DFT results

1. CuSn₂ [#139]: PBE+D3(BJ) wavenumber of the lowest-lying optical phonon at the Brillouin zone centre (negative if imaginary) 38.44 cm-1
2. Pb₄C₃Ge [#38], -2% [001] uniaxial strain: PBEsol average volume per atom 21.4 Å³/atom